First-principles data

Calculations on the fluorine-vacancy pair (F_O–Va_O) in zirconium orthosilicate (ZrSiO4) [I41/amd] (charge state 0, total spin 1/2, point group approx. Cs) with r2SCAN on HSE06 geometries (remark: this charge is never the stable one) yield a total spin population on the F atoms of 0.05 electrons, a total spin population on the O atoms of 0.22 electrons, a total spin population on the Si atoms of 0.36 electrons and a total spin population on the Zr atoms of 0.36 electrons.
Calculations on F on O's site next to F on O's site in HfZrO4 [Pc] (polar orthorhombic phase, Hf and Zr in alternate (001) planes, charge +1, spin 1/2, on the O site with 1 Hf and 2 Zr at a mean 2.11 Å and the O site with 2 Hf and 1 Zr at a mean 2.11 Å, about C1 symmetry) with HSE06 (remark: this charge is never the stable one) yield a total spin population on the F atoms of 0.04 electrons, a total spin population on the Hf atoms of 0.09 electrons, a total spin population on the O atoms of 0.26 electrons and a total spin population on the Zr atoms of 0.61 electrons.
With r2SCAN on HSE06 geometries, we obtain for the fluorine-vacancy pair (F_O–Va_Y) in cubic yttrium(III) oxide (net charge -1, electron spin 1/2, host Y site with 6 bonds to O averaging 2.28 Å, symmetry close to C1) (remark: this charge is never the stable one) a total spin population on the F atoms of 0.00 electrons, a total spin population on the O atoms of 1.03 electrons and a total spin population on the Y atoms of -0.03 electrons.
With HSE06, we obtain for the fluorine-fluorine pair (F_O–F_O) in ferroelectric orthorhombic hafnium dioxide (net charge -1, electron spin 1/2, host O sites with 3 bonds to Hf averaging 2.10 Å and 4 averaging 2.18 Å, symmetry close to C1) (remark: this charge is never the stable one; the electron may be partly the host's own) a total spin population on the F atoms of 0.02 electrons, a total spin population on the Hf atoms of 0.69 electrons and a total spin population on the O atoms of 0.29 electrons.
With r2SCAN on HSE06 geometries, we obtain for F on O's site next to Hf on Si's site in alpha-quartz SiO2 [P3221] (charge 0, spin 1/2, about C1 symmetry) (remark: this charge is never the stable one) a total spin population on the F atoms of 0.13 electrons, a total spin population on the Hf atoms of 0.15 electrons, a total spin population on the O atoms of 0.24 electrons and a total spin population on the Si atoms of 0.48 electrons.